First-principles data

compound, case, method, remark, NQCC C_Q for ¹⁷O [MHz]
a-InGaZnO4 at a low density of 4.75 g/cm³, "O atom (bonded to 2 In and 1 Ga at 1.84 to 2.21 Å), non-defective cell, melt-quench realization 6", r2SCAN with semicore states, such values missed their lab check; a learned potential made the glass, 6.23